First-principles data

Compound	Symmetry	System	Method	CQ(⁶⁹Ga) [MHz]	Voronoi spin population of the atom [electrons]
wurtzite GaN	P63mc	Fe on Ga's site next to In on Ga's site, charge +1, spin 2, about Cs symmetry, nucleus: Ga with 4 N at 1.94 to 1.98 Å, 3.17 Å from the atom with the most spin, mean of 2 alike	PBEsol on HSE06 geometries	11.5	0.012